1. free-standing (001) slab of nonpolar orthorhombic (Pbcn) HfO2 with 8 cation layers, indexed on a 4.9 × 5.7 × 5.2 Å cell, bare: r2SCAN+rVV10 (remark: not checked against measurements) mean surface M–(μ_2-O) bond distance 1.96 Å, average Bader charge of 2-fold coordinated surface O -1.26 e, mean surface M–(μ_3-O) bond distance 2.14 Å, average Bader charge of 3-fold coordinated surface O -1.36 e
2. melt-quenched amorphous InGaZnO4 (quench rate 270 K/ps), O atom (bonded to 2 In and 1 Zn; 2.86 Å from the defect) at an O vacancy holding one H (charge -1; as H on metal; the missing O was bonded to 1 In, 1 Ga and 2 Zn; nearest metals Ga at 1.9 Å, Zn at 2.4 Å, Zn at 2.5 Å, In at 2.9 Å and Ga at 3.4 Å): HSE06 on r2SCAN geometries (remark: such values missed their lab check; a learned potential made the glass; it may ionize in a larger cell; metals trap two of the electrons, and in HSE06 such forms are almost never as stable as charge +1) NQCC C_Q for ¹⁷O 4.46 MHz
3. wurtzite gallium mononitride (space group P6_3mc), B–F complex (B_Ga–F_i), in its lowest form at each charge: HSE06 hybrid DFT (remark: not checked against measurements) relaxation volume in charge state 0 0.7 Å3, strain derivative of the formation energy in charge state 0 under tensile biaxial strain in the (001) plane -108 meV/%, minimum ∂E_form/∂ε over orientations, uniaxial tension along [100] with lateral relaxation, charge state 0 -106 meV/%, strain sensitivity of the defect formation energy under [100] uniaxial tensile stress, signed maximum over orientations (q = 0) 103 meV/%
4. acid dissociation [Sb(C6H4O2)(OH)(H2O)] ⇌ [Sb(C6H4O2)(OH)2]⁻ + H⁺ in water, ligand, in any protonation state: catecholate: ωB97M-V/SMD//B3LYP-D4 with 12 explicit outer waters (remark: this method missed its lab check; the method's mean absolute error on like measurements is 1.6 log units) acidity constant pK_a at 25 °C 6.2, Δ_rG° at 25 °C 35.5 kJ mol⁻¹